According to r2SCAN+rVV10, the (102) surface of KAgSn3 [I4mm] has a surface formation energy of 0.59 J/m2.

At the r2SCAN meta-GGA level, the rhombohedral CaCo9Lu2(01-15) surface [R-3m, rhombohedral] shows a surface formation energy of 1.88 J/m2.

At the r2SCAN meta-GGA level, the monoclinic CaLaMnNbO6(001) surface [Pc, monoclinic] shows a surface formation energy of 1.16 J/m2.

At the r2SCAN meta-GGA level, the tetragonal Cu2Ge2Sr(104) surface [I4/mmm, tetragonal] shows a surface formation energy of 0.95 J/m2.

According to r2SCAN meta-GGA, the åkermanite-type Ba2CoGe2O7(201) surface has a surface formation energy of 0.80 J/m2.

At the r2SCAN meta-GGA level, the (410) surface of BaLu2O4 [Pnma] shows a surface formation energy of 1.22 J/m2.

According to r2SCAN meta-GGA, the (11-20) surface of CdMo6Se8 [R-3] has a surface formation energy of 0.40 J/m2.

According to r2SCAN meta-GGA, the cubic CuHf4Ru(111) surface [F-43m, cubic] has a surface formation energy of 2.09 J/m2.

At the r2SCAN meta-GGA level, the orthorhombic CuDy2Ni2(112) surface [Immm, orthorhombic] (spin polarization neglected) shows a surface formation energy of 1.37 J/m2.

At the r2SCAN meta-GGA level, the cubic LiPbPd6(100) surface [Fm-3m, cubic] shows a surface formation energy of 1.30 J/m2.

According to r2SCAN+rVV10, the (105) surface of SrRhBi2 [Immm] (remark: perhaps lowered by a distortion) has a surface formation energy of 0.65 J/m2.

At the r2SCAN meta-GGA level, the hexagonal Al4LaMg(20-23) surface [P6/mmm, hexagonal] shows a surface formation energy of 1.06 J/m2.

At the r2SCAN+rVV10 level, the (11-20) surface of TlMo3Te3 [P63/m] shows a surface formation energy of 0.33 J/m2.

At the r2SCAN meta-GGA level, the tetragonal Ge4Li12Na3O16Rb(130) surface [I4/m, tetragonal] shows a surface formation energy of 1.00 J/m2.

According to r2SCAN meta-GGA, the orthorhombic Ca2InN(011) surface [Cmcm, orthorhombic] has a surface formation energy of 0.75 J/m2.

At the r2SCAN meta-GGA level, the (11-1) surface of Mn8FeNi9Al18 [C2/m] shows a surface formation energy of 1.64 J/m2.